DFT results

* reaction Ru(Me-amd)* → Ru* + Me-amd* on Ru(10-15), Me-amd: N,N'-dimethylacetamidinate: harmonic transition-state theory on RPBE//rev-vdW-DF2 (remark: no saddle was found on the path) log10 of the forward rate constant in s⁻¹ at 200 °C 12.4, log10 of the forward rate constant in s⁻¹ at 300 °C 12.7, log10 of the forward rate constant in s⁻¹ at 400 °C 12.9, lg(k_rev/s⁻¹) at 300 °C, site-normalised, unit coverages 10.8
* Al(CH₃)₂(a) + MoOF₄(a) → Al(CH₃)₂F(a) + MoOF₃(a) on a Mo(110) surface: harmonic transition-state theory on r²SCAN+rVV10//rev-vdW-DF2 (remark: the same calculation in rev-vdW-DF2 missed its lab check on barriers; only an estimate, as no saddle converged) log10 of the forward reaction rate per site in s⁻¹ at unit coverages and 200 °C 12.0, log10 of the forward reaction rate per site in s⁻¹ at unit coverages and 300 °C 12.2, log10 of the forward reaction rate per site in s⁻¹ at unit coverages and 400 °C 12.3